First-principles data

Within r2SCAN, a Zn atom (bonded to 4 O; 3.93 Å from the defect) at an O vacancy (charge 0; the missing O was bonded to 1 Ga and 3 Zn; nearest metals Zn at 1.7 Å, Zn at 1.8 Å, Ga at 1.8 Å, Zn at 2.6 Å and In at 3.4 Å) in amorphous InGaZnO4 (remark: such values missed their lab check; a learned potential made the glass) is found to have a ⁶⁷Zn quadrupole coupling constant (C_Q) of 15.4 MHz and an electric-field-gradient (EFG) asymmetry η of 0.82.